DFT results

formula	theory	remark	result
P4/nmm BiOBr(001) on R-3m NaYS2(10-14)	r²SCAN+rVV10 with HSE06 band edges	-	valence band step from NaYS₂ to BiOBr -2.05 eV; conduction band step from NaYS₂ to BiOBr -2.44 eV
Co(0001)/ZrO₂(001) (tetragonal zirconia type)	r²SCAN+rVV10 with HSE06 band edges	-	n-type Schottky barrier height 1.31 eV
Mo0.25W0.75S2 on ZrS2	r²SCAN+rVV10 with HSE06 band edges	-	conduction band step from ZrS₂ to Mo₀.₂₅W₀.₇₅S₂ 1.06 eV
tetragonal CoPt(001) on tetragonal CaWO₄(001)	r²SCAN+rVV10	this method failed a lab check: work of separation	work of separation 1.19 J/m^2
Fm-3m K2Te(111) on R-3m Bi2Te3(0001)	r²SCAN+rVV10	-	work of separation 0.217 J/m^2; shortest interatomic distance across the interface 3.43 Å; interface dipole (ID) -0.904 eV
hexagonal InGaO₃(0001) on a cubic CaS(100) substrate	r²SCAN+rVV10 with HSE06 band edges	-	valence band step from CaS to InGaO₃ -1.98 eV; conduction band step from CaS to InGaO₃ -2.08 eV
R-3m PtCoO2(0001) on P63/mmc Li3As(0001)	r²SCAN+rVV10	-	shortest interatomic distance across the interface 1.87 Å; interface dipole (ID) 4.64 eV
orthorhombic NiSi(001) on tetragonal Sr₂ZnN₂(001)	r²SCAN+rVV10	-	shortest interatomic distance across the interface 1.73 Å; interface dipole (ID) 3.31 eV